Calculated properties

r2SCAN meta-GGA run on Au7Zn (Fm-3m, No. 225) finished: resistivity at 300 K = 13 μΩ cm
HSE06 hybrid DFT run on CaMg2P2 (P-3m1, No. 164) finished: computed band gap = 2.1 eV
DFT-LDA run on ordered Zn0.25Cd0.75S (Pm-3m, No. 221) (remark: doubtful) finished: density of states within about 0.4 eV of the Fermi level = 0.227 states/eV per atom
HSE06 hybrid DFT run on Hf2GaO (P63/mmc, No. 194) finished: computed band gap = 0.0 eV
r2SCAN meta-GGA run on Ta3Mo (P4/nmm, No. 129) finished: volume = 17 Å³ per atom
r2SCAN meta-GGA run on Ta2RhRu (P4/mmm, No. 123) (remark: doubtful) finished: mean Fermi velocity = 3.709 10⁵ m/s
DFT (PBEsol) run on cadmium tin arsenide (CdSnAs2) (P-4m2, No. 115), under biaxial strain of +2.4% in the (001) plane (remark: without LO-TO splitting) finished: top optical phonon = 208 cm⁻¹
HSE06 hybrid DFT run on CsBiTe2 (R3m, No. 160) finished: computed band gap = 1.5 eV